| Compound | Space group | Functional | Result |
|---|---|---|---|
| Ni₂ZrY | Pmma | DFT-r2SCAN | crystal density 6.81 g cm⁻³; energy above the lowest-energy combination of other phases 50 meV/atom; cohesive energy 5.14 eV per atom; Fermi-level density of states 0.70 per eV per atom |
| CdSr₈Ba₂₃O₃₂ | P4/mmm | r2SCAN0 | crystal density 5.87 g cm⁻³; energy above the lowest-energy combination of other phases 50 meV/atom |